| compound | symmetry | case | functional | remark | E_surf [J m-2] |
|---|---|---|---|---|---|
| CsCl-type RuAl | - | (110) surface plane, 12.5 Å film | r2SCAN | doubtful: it includes the strain energy of another functional's geometry | 2.41 |
| monoclinic LaTaO4 | P21/c | (001) surface, 11.5 Å film | SevenNet-0 (machine-learned potential) | - | 0.80 |